Simulation summary

c-boron nitride, O_N–V_B pair, charge +1, spin 3/2, about C3v symmetry, nucleus: B with 4 N at 1.53 to 1.57 Å, 1.53 Å from the atom with the most spin, mean of 6 alike
functional: HSE06
remark: a state with opposed spins is lower; not HSE06's ground state; in a test radical the isotropic part was over 25% off the all-electron value
¹¹B Fermi contact term A_iso: -7.36 MHz
¹¹B anisotropic hyperfine constant b (A∥ = a + 2b): 1.11 MHz